Q: What does hybrid DFT (HSE06) give for BaSbTe3 (space group P212121)?
A: The calculated least direct gap is 1.13 eV.

Q: What does r2SCAN+rVV10 give for Ge3Se2I2 (space group R-3m)?
A: The calculated least direct gap is 0.78 eV.